DFT results

- Ni2InAlO5 (nickel indium aluminum oxide) (Cmcm): r2SCAN+U average volume per atom 9.7 Å3/atom